{"compound": "Ca2ZnSn", "space_group": "P4/mmm", "method": "DFT (PBEsol)", "formation enthalpy [eV per atom]": -0.48}
{"compound": "orthorhombic Y2Sc2AlN5", "space_group": "Immm, #71", "method": "PET-OMAD-S (machine-learned potential)", "formation enthalpy [eV per atom]": -1.68}
{"compound": "Ta2W5", "space_group": "R-3m", "method": "HSE06 hybrid DFT", "formation enthalpy [eV per atom]": -0.11}
{"compound": "orthorhombic Mg4STeSe2", "space_group": "Amm2, #38", "method": "r2SCAN meta-GGA", "formation enthalpy [eV per atom]": -1.38}
{"compound": "tetragonal Mg4Cd3O7", "space_group": "I4/mmm, #139", "method": "DFT (PBEsol)", "formation enthalpy [eV per atom]": -2.00}
{"compound": "Li6PO5Cl", "space_group": "F-43m", "method": "r²SCAN+D4", "formation enthalpy [eV per atom]": -2.40}
{"compound": "cubic YDS", "space_group": "Fd-3m, #227", "method": "HSE06 hybrid DFT", "formation enthalpy [eV per atom]": -3.22}
{"compound": "orthorhombic AuInS2", "space_group": "Pmn21, #31", "method": "DFT (PBEsol)", "formation enthalpy [eV per atom]": -0.26}